Simulation summary

Al<sub>4</sub>SbAs<sub>3</sub> [P-43m, cubic], under biaxial strain of +1.5% in the (001) plane, other dimensions fixed / GGA-PBEsol / energy relative to the unstrained cell 4.842 meV/atom / mean in-plane stress, positive in tension 2.100 GPa
Si4Ge3C [P-43m], +3% biaxial strain in the (001) plane, other dimensions held / GGA-PBE (remark: doubtful: it includes the strain energy of another functional's geometry) / energy relative to the unstrained cell -6.700 meV/atom
TaMoSe<sub>4</sub>, 2D sheet, strained +1.2% along both in-plane axes / SevenNet-l3i5 (machine-learned potential) / energy relative to the unstrained cell 3.611 meV/atom / mean in-plane stress, positive in tension 1.418 N/m
cubic BAs [F-43m], +0.5% biaxial strain in the (001) plane / SCAN / energy relative to the unstrained cell 0.603 meV/atom / mean in-plane stress, positive in tension 1.640 GPa
WCr<sub>3</sub>O<sub>8</sub> [Cmmm, orthorhombic], biaxially strained by +1.6% in the (001) plane / MACE-MPA-0 (machine-learned potential) / energy relative to the unstrained cell 5.250 meV/atom / mean in-plane stress, positive in tension 4.809 GPa
Co<sub>4</sub>SiGe<sub>3</sub> [R3, rhombohedral], biaxially strained by -1% in the (0001) plane / MACE-MPA-0 (machine-learned potential) / energy relative to the unstrained cell 2.812 meV/atom / mean in-plane stress, positive in tension -3.837 GPa
MoSeS [P-3m1, trigonal], uniaxial strain ∥ [11-20]: -1.5%, transverse dimensions constant / rev-vdW-DF2 / energy relative to the unstrained cell 3.002 meV/atom / uniaxial stress, positive in tension -3.191 GPa
Na<sub>8</sub>InHg<sub>3</sub>Pb<sub>4</sub> [P-6m2, hexagonal], biaxially strained by +3% in the (0001) plane / PBEsol+D3(BJ) (remark: doubtful: it includes the strain energy of another functional's geometry) / energy relative to the unstrained cell 38.74 meV/atom
HfZrS<sub>2</sub>Se<sub>2</sub> [P-3m1, trigonal], biaxially strained by -2% in the (0001) plane / PBE+D3(BJ) / energy relative to the unstrained cell 7.470 meV/atom / mean in-plane stress, positive in tension -2.774 GPa
CrTi<sub>2</sub>TaC<sub>4</sub> [Cmmm, orthorhombic], under uniaxial strain of -2% in the [001] direction / MACE-MPA-0 (machine-learned potential) / energy relative to the unstrained cell 5.687 meV/atom / uniaxial stress, positive in tension -9.231 GPa
delta-MoN [P63mc], +1% biaxial strain in the (0001) plane / MACE-MPA-0 (machine-learned potential) / energy relative to the unstrained cell 3.073 meV/atom / mean in-plane stress, positive in tension 4.851 GPa
Pb<sub>4</sub>SSe<sub>3</sub> [P4/mmm, tetragonal], under uniaxial strain of -4.5% in the [001] direction / PET-OMat-S (machine-learned potential) / energy relative to the unstrained cell 25.26 meV/atom / uniaxial stress, positive in tension -6.766 GPa
B2 VRu [Pm-3m], +2% biaxial strain in the (001) plane, other dimensions held / SevenNet-l3i5 (machine-learned potential) / energy relative to the unstrained cell 17.35 meV/atom / mean in-plane stress, positive in tension 9.678 GPa
LiNbO<sub>3</sub> [P2<sub>1</sub>/c, monoclinic], under uniaxial strain of +3% in the [010] direction / PET-OMat-S (machine-learned potential) / energy relative to the unstrained cell 3.696 meV/atom / uniaxial stress, positive in tension 3.097 GPa
CdZnO<sub>2</sub> [P3m1, trigonal], biaxially strained by +1.5% in the (10-10) plane / r²SCAN / energy relative to the unstrained cell 2.927 meV/atom / mean in-plane stress, positive in tension 2.273 GPa
SiGe [Pmma, orthorhombic], biaxially strained by +1% in the (010) plane / MACE-MPA-0 (machine-learned potential) / energy relative to the unstrained cell 2.217 meV/atom / mean in-plane stress, positive in tension 1.611 GPa
HfTa<sub>2</sub>Nb<sub>2</sub>N<sub>5</sub> [I4mm, tetragonal], biaxially strained by +1.6% in the (001) plane / MACE-MPA-0 (machine-learned potential) / energy relative to the unstrained cell 9.614 meV/atom / mean in-plane stress, positive in tension 8.332 GPa
delafossite AgInO2 [R-3m], +1% biaxial strain in the (0001) plane, other dimensions held / PET-MAD-S 1.6 (machine-learned potential) / energy relative to the unstrained cell 2.173 meV/atom / mean in-plane stress, positive in tension 2.304 GPa
Fe3PdNi2 [C2/m], -1% biaxial strain in the (001) plane / EAM (force field) / energy relative to the unstrained cell 1.964 meV/atom / mean in-plane stress, positive in tension -2.654 GPa
InAlAsSb [P3m1, trigonal], biaxially strained by -0.75% in the (10-10) plane / GGA-PBEsol / energy relative to the unstrained cell 1.037 meV/atom / mean in-plane stress, positive in tension -0.793 GPa
GeSi<sub>7</sub> [R3m, rhombohedral], biaxially strained by -2% in the (0001) plane / Tersoff (force field) / energy relative to the unstrained cell 11.01 meV/atom / mean in-plane stress, positive in tension -4.423 GPa
InGaN<sub>2</sub> [Cm, monoclinic], under uniaxial strain of -1.5% in the [100] direction / GFN1-xTB (tight binding) / energy relative to the unstrained cell 1.152 meV/atom / uniaxial stress, positive in tension -1.522 GPa
ZrTi<sub>6</sub>PtSi<sub>8</sub> [Pm, monoclinic], uniaxial strain ∥ [001]: +2.25%, transverse dimensions constant / PET-OMat-S (machine-learned potential) / energy relative to the unstrained cell 4.180 meV/atom / uniaxial stress, positive in tension 3.751 GPa
TiMo<sub>3</sub>CN<sub>3</sub> [P3m1, trigonal], biaxially strained by -1.5% in the (11-20) plane / SevenNet-0 (machine-learned potential) / energy relative to the unstrained cell 7.750 meV/atom / mean in-plane stress, positive in tension -8.000 GPa
wurtzite CuCl [P63mc], +2% uniaxial strain along [1-100], other dimensions held / PET-OMat-S+D3(BJ) (machine-learned potential) / energy relative to the unstrained cell 1.619 meV/atom / uniaxial stress, positive in tension 1.374 GPa
VBrCl [Cm, monoclinic], under uniaxial strain of -0.5% in the [100] direction / MACE-MPA-0+D3(BJ) (machine-learned potential) (remark: doubtful) / energy relative to the unstrained cell 0.117 meV/atom / uniaxial stress, positive in tension -0.320 GPa
InOBr [Pmmn], +4.5% uniaxial strain along [010] / vdW-DF-cx / energy relative to the unstrained cell 10.48 meV/atom / uniaxial stress, positive in tension 3.346 GPa
antifluorite Rb<sub>2</sub>S, biaxially strained by -3% in the (001) plane / MACE-MPA-0 (machine-learned potential) / energy relative to the unstrained cell 8.627 meV/atom / mean in-plane stress, positive in tension -1.192 GPa
SnMoS4 [P-6m2], +1.5% uniaxial strain along [0001] / PBE+D3(BJ) / energy relative to the unstrained cell 0.476 meV/atom / uniaxial stress, positive in tension 0.663 GPa
Mn<sub>3</sub>OF<sub>5</sub> [P-1, triclinic], biaxially strained by +1.5% in the (001) plane / CHGNet 0.3.0 (machine-learned potential) (remark: not the ground state) / energy relative to the unstrained cell 1.588 meV/atom / mean in-plane stress, positive in tension 1.306 GPa
Cd<sub>3</sub>STe<sub>2</sub> [Cm, monoclinic], biaxially strained by +1.2% in the (001) plane / PET-OMAD-S (machine-learned potential) / energy relative to the unstrained cell 1.892 meV/atom / mean in-plane stress, positive in tension 0.825 GPa
WN [I4/mmm, tetragonal], biaxially strained by +1.2% in the (001) plane / PET-OMAD-S (machine-learned potential) / energy relative to the unstrained cell 7.416 meV/atom / mean in-plane stress, positive in tension 8.160 GPa